Within DFT (PBE), an ordered Hf0.5Zr0.5O2(010) slab (space group Cmmm) (film thickness 10.4 Å) is found to have an electron affinity of 4.17 eV.